Formula & Symmetry & Case & Method & Remark & Specific surface energy [J m⁻²] \\
\hline
orthorhombic tantalum pentoxide & Cmmm, orthorhombic & (010) surface plane, 13.0 Å slab & MACE-MPA-0 (machine-learned potential) & - & 0.7 \\
orthorhombic Cu$_2$CoTi & Pmmm, orthorhombic & (110) surface plane, 4.3 Å slab & DFT (LDA) & doubtful: it includes the strain energy of another functional's geometry & 2.1 \\
hexagonal tungsten disilicide & - & (0001) surface plane, 8.8 Å slab & DFT-PBEsol & - & 2.2 \\
rhombohedral AlAg & R$\bar{3}$m, rhombohedral & (10$\bar{1}$0) surface plane, 5.9 Å slab & DFT-PBEsol & - & 1.0 \\
clausthalite (lead selenide) & - & (110) surface plane, 8.8 Å slab & rVV10 & doubtful: it includes the strain energy of another functional's geometry & 0.5 \\
rhombohedral ordered Cs$_{0.5}$K$_{0.5}$Br & R$\bar{3}$m, rhombohedral & (11$\bar{2}$0) surface plane, 9.9 Å slab & DFT-PBE & - & 0.2 \\
α-cristobalite germanium dioxide & P4$_1$2$_1$2, tetragonal & (001) surface plane, 12.6 Å slab & DFT (r2SCAN) & - & 1.7 \\
monoclinic ordered Ga$_{1.5}$Al$_{0.5}$NP & Cm, monoclinic & (010) surface plane, 8.8 Å slab & DFT-PBEsol & - & 0.9 \\